{"formula": "hydroxylated monoclinic ZrO2(-111), with 2.3 terminal OH, 2.3 bridging OH and 2.3 H2O per nm²", "case": "reaction O-H* + GaMe3 → O-GaMe2* + CH4 (first ligand exchange), surface cell area 1.33 nm²", "xc": "ωB97M-V//r²SCAN+rVV10", "remark": "not checked against measurements", "reaction energy (from the separated reactants to the separated products) [eV]": -2.05, "reaction energy (from the separated reactants to the adsorbed products, before desorption) [eV]": -2.35, "desorption energy of the gaseous product [eV]": 0.30}